Calculations on a Zn atom (bonded to 4 O; 3.64 Å from the defect) at an O vacancy (charge +2; the missing O was bonded to 1 In and 2 Zn; nearest metals In at 2.2 Å, Zn at 2.4 Å, Zn at 2.5 Å, Ga at 2.7 Å and Ga at 2.8 Å) in InGaZnO4 in the amorphous state with HSE06 on r2SCAN geometries (remark: such values missed their lab check; a learned potential made the glass) yield a ⁶⁷Zn NMR quadrupolar coupling parameter C_Q of -29.7 MHz.